Calculated properties

When a Nb_Ta center (site 1 of 2) in Ir3Ta (space group R-3m, #166) (substitution level 1/12) is calculated with r2SCAN, the lattice parameter a is 5.533 Å, the c-axis lattice parameter is 20.12 Å, the avg. dopant–NN distance (12 neighbors) is 2.763 Å and the per-atom volume change ΔV/V_0 is 0.010 %.